Calculated properties

formula	system	functional	result
aqueous-phase [HfF2(H2O)6]2+	dodecahedral geometry, singlet state	B3LYP-D4/C-PCM with 12 explicit outer waters	mean length of the Hf–F bonds 1.998 angstrom; d_avg(Hf–OH₂) 2.289 angstrom; H-bond count with outer waters (solute as donor) 11; count of accepted hydrogen bonds from outer-sphere water 1
HfF(OH)4(H2O)2⁻ (aq)	capped trigonal prismatic, singlet	B3LYP-D4/C-PCM with 12 explicit outer waters	mean length of the Hf–F bonds 2.076 angstrom; mean Hf–OH bond distance 2.122 angstrom; d_avg(Hf–OH₂) 2.349 angstrom; H-bond count with outer waters (solute as donor) 4; count of accepted hydrogen bonds from outer-sphere water 10
HfF5(H2O)2⁻ (aq)	pentagonal bipyramid, 2S+1 = 1	B3LYP-D4/C-PCM with 12 explicit outer waters	mean length of the Hf–F bonds 2.056 angstrom; d_avg(Hf–OH₂) 2.253 angstrom; H-bond count with outer waters (solute as donor) 4; count of accepted hydrogen bonds from outer-sphere water 7